Computed values

At the a hydrogen-like model (on r2SCAN's band mass) level, Be at the Ga position in ordered GaAs0.75P0.25 (P-43m) (remark: a hydrogen-like estimate) shows an acceptor transition level relative to the valence band maximum of 0.04 eV and a distance of the deepest charge transition level from the closer band edge of 0.04 eV.
According to r²SCAN, monoclinic ZnWO4 has an energy barrier for small-polaron hopping of holes of 0.04 eV.
According to DD-RSH-CAM with spin-orbit coupling, 1T-ZrS2 (P-3m1) has a computed band gap Eg of 1.8 eV. In experiments on it, the band gap is 1.7 eV.
According to HSE06, ordered Mg0.25Cd0.75O (Pm-3m) has a computed band gap Eg of 1.3 eV.
According to RPBE, ScZr4N5 (I4/m) has a ΔE_H (RPBE) of -0.01 eV.
According to r²SCAN, a neutral O vacancy defect in CuNbO3 (C2) (O-rich regime) has a formation energy E_f of 4.6 eV.
At the BEEF-vdW level, Zr2Co2Zn (Immm) shows a volume per atom of 16 A^3/atom.
At the r²SCAN level, TiPt2Cu (Pmmn) shows a heat of formation of -0.8 eV/atom.